Simulation summary

With LDA, we obtain for LuScTe2BrCl [Pmm2] (+3% biaxial strain in the (001) plane, other dimensions held) an elastic strain energy of 15.51 meV per atom and a direction-averaged in-plane stress σ_ip (positive for tension) of 2.843 GPa.
Calculations on Be2SnGeAs4 [#82] (biaxially strained by -1% in the (001) plane) with r2SCAN yield an elastic strain energy of 1.826 meV per atom and a direction-averaged in-plane stress σ_ip (positive for tension) of -1.415 GPa.
Calculations on Ta2MoN3 [#155] (uniaxial [0001] strain of -1%) with PET-MAD-S 1.6 (machine-learned potential) yield an elastic strain energy of 1.624 meV per atom and a σ (uniaxial, tension positive) of -5.080 GPa.
With r2SCAN, we obtain for L12 TiPd3 (uniaxial [111] strain of +3%) an elastic strain energy of 11.40 meV per atom and a σ (uniaxial, tension positive) of 8.124 GPa.